First-principles data

Calculations on a Se dopant on a N site (Se_N) (next to 6 Al) in cubic ordered Al0.75Ga0.25N in Pm-3m, #221 (1 out of 16) with PBEsol yield a lattice constant a of 4.201 Å, a mean distance from the doped site to its 6 nearest neighbours of 2.317 Å and a change in volume per atom of 7.971 %.

With PBEsol, we obtain for Li3Ag3Sn2 in Pmm2 (under -1% of biaxial strain in the (001) plane (on the ordered crystal's own axes)) a lattice constant a of 4.649 Å, a lattice constant b of 5.908 Å and a lattice constant c of 5.010 Å.

Calculations on a Ta dopant on a Zr site (Ta_Zr) (site 2 of 3) in rhombohedral HfZr3CN3 in R3m, #160 (1 out of 12) with PBE yield a lattice constant a of 3.251 Å, a lattice constant c of 31.89 Å, a mean distance from the doped site to its 6 nearest neighbours of 2.279 Å and a change in volume per atom of -0.906 %.

Calculations on TiAu2 in I4/mmm with PBEsol yield a lattice constant a of 3.413 Å and a lattice constant c of 8.457 Å. Experimentally, TiAu2 (I4/mmm) has a = 3.419 Å.

With PBE, we obtain for orthorhombic LiAg3Pd2H4 in Amm2, #38 a lattice constant a of 4.585 Å, a lattice constant b of 4.586 Å, a lattice constant c of 10.86 Å, a density of 7.965 g/cm³, a mean distance to the nearest neighbour of 1.836 Å and a shortest distance between two atoms of 1.689 Å.

Calculations on an Ag dopant on a Bi site (Ag_Bi) in half-Heusler YPtBi (1 out of 8) with r2SCAN yield a lattice constant a of 6.697 Å, a mean distance from the doped site to its 4 nearest neighbours of 2.953 Å and a change in volume per atom of -0.369 %.

Calculations on monoclinic ScInSi2O7 in C2, #5 with r2SCAN yield a lattice constant a of 6.598 Å, a lattice constant b of 8.583 Å, a lattice constant c of 4.706 Å, a density of 4.191 g/cm³, a mean distance to the nearest neighbour of 1.714 Å and a mean distance from In to its 6 nearest neighbours of 2.185 Å.

Calculations on Ga substituting for Sn in Hf2CSn MAX phase in P63/mmc (1 in 8) with r2SCAN yield a lattice constant a of 3.323 Å, a lattice constant c of 14.32 Å, a mean distance from the doped site to its 12 nearest neighbours of 3.169 Å and a change in volume per atom of -0.821 %.

With PBEsol, we obtain for an As dopant on a Ge site (As_Ge) (9-fold site) in monoclinic ordered Hf0.5Ti0.5Si0.5Ge0.5 in Pm, #6 (12.5% As doping) a lattice constant a of 5.149 Å, a lattice constant b of 3.752 Å, a lattice constant c of 6.721 Å, a mean distance from the doped site to its 9 nearest neighbours of 2.707 Å and a change in volume per atom of 0.016 %.

Calculations on rhombohedral Al4C3 in R-3m, #166 with PBEsol yield a lattice constant a of 3.339 Å and a lattice constant c of 24.98 Å. In the lab, it shows a = 3.33, c = 24.98 Å (D7_1 type).

Calculations on rhombohedral Hf2NP in R-3m, #166 with PBE yield a lattice constant a of 3.407 Å and a lattice constant c of 17.56 Å.

With LDA, we obtain for tetragonal YOCl in P4/nmm, #129 a lattice constant a of 3.828 Å, a lattice constant c of 6.484 Å, a density of 4.907 g/cm³, a mean distance to the nearest neighbour of 2.458 Å and a shortest distance between two atoms of 2.212 Å. In experiments on it, a = 3.908, c = 6.605 Å (tetragonal, PbFCl type, single crystal).

With PBE, we obtain for tetragonal Ta3Al5 in P4/mmm, #123 a lattice constant a of 3.975 Å and a lattice constant c of 8.328 Å.

With PBEsol, we obtain for a N dopant on a P site (N_P) (site 2 of 2) in rhombohedral ordered GaP0.4As0.6 in R3m, #160 (1 out of 8) a lattice constant a of 3.910 Å, a lattice constant c of 47.77 Å, a mean distance from the doped site to its 4 nearest neighbours of 2.086 Å and a change in volume per atom of -2.432 %.

Calculations on a Zn dopant on an Ag site (Zn_Ag) in defect pyrochlore AgSbO3 (1 out of 8) with PBEsol yield a lattice constant a of 10.29 Å, a mean distance from the doped site to its 6 nearest neighbours of 2.410 Å and a change in volume per atom of 0.066 %.

With r2SCAN, we obtain for vacancy-ordered double perovskite Rb2PdCl6 a lattice constant a of 9.931 Å, a density of 3.323 g/cm³, a mean distance to the nearest neighbour of 2.594 Å and a shortest distance between two atoms of 2.331 Å. Experimentally, it has a = 9.87 Å (cubic).